First-principles data

With r2SCAN, we obtain for MnSTe [F-43m, no. 216] a lowest q = 0 optical phonon frequency ν_opt (minus sign if imaginary) of 105.7 cm^-1.
With HISS, we obtain for BiRu2Mn [Fm-3m, no. 225] (lattice parameters set to MnRu2Sb values) a lowest q = 0 optical phonon frequency ν_opt (minus sign if imaginary) of 200.7 cm^-1.
Calculations on PtNa2O2 [P-3m1, no. 164] (lattice parameters set to Na2NiO2 values) with PBEsol yield a lowest q = 0 optical phonon frequency ν_opt (minus sign if imaginary) of -291.8 cm^-1.
Calculations on Co3Ru3MoTa [P4mm, no. 99] with SevenNet-0 (machine-learned potential) yield a lowest q = 0 optical phonon frequency ν_opt (minus sign if imaginary) of 86.49 cm^-1.
Calculations on NbS [P-6m2, no. 187] ((10-10) biaxial strain, ε∥ = +2%, ε⊥ = 0) with rev-vdW-DF2 yield a lowest q = 0 optical phonon frequency ν_opt (minus sign if imaginary) of 326.7 cm^-1.
With HSE06, we obtain for Zn2RuLa3 [P4/mmm, no. 123] a lowest q = 0 optical phonon frequency ν_opt (minus sign if imaginary) of 49.00 cm^-1.
Calculations on BiNaS2 [R-3m, no. 166] (lattice parameters set to NaDyS2 values) with MACE-MPA-0 (machine-learned potential) yield a lowest q = 0 optical phonon frequency ν_opt (minus sign if imaginary) of 102.1 cm^-1.
With r2SCAN, we obtain for AgLaCa2F8 [I4/mmm, no. 139] a lowest q = 0 optical phonon frequency ν_opt (minus sign if imaginary) of 92.78 cm^-1, a direction-averaged optical dielectric constant of 2.415, an isotropically averaged refractive index n(λ → ∞) of 1.554 and a ne − no of 0.002.
Calculations on orthorhombic SiS2 [Ibam, no. 72] (uniaxial [100] strain of -3%) with PBEsol+D3(BJ) (remark: doubtful: it relaxed to a cell whose proportions differ from the given one's by over 8%) yield a lowest q = 0 optical phonon frequency ν_opt (minus sign if imaginary) of 97.85 cm^-1.
With GFN1-xTB (tight binding), we obtain for ZnPb7Te8 [Pmmm, no. 47] a lowest q = 0 optical phonon frequency ν_opt (minus sign if imaginary) of 20.89 cm^-1.
Calculations on SnPbSSe [R-3m, no. 166] with r2SCAN yield a lowest q = 0 optical phonon frequency ν_opt (minus sign if imaginary) of -45.52 cm^-1.
With SevenNet-0 (machine-learned potential), we obtain for Pd2TiMg [Fm-3m, no. 225] (lattice parameters set to MgHfPd2 values) a lowest q = 0 optical phonon frequency ν_opt (minus sign if imaginary) of -34.68 cm^-1.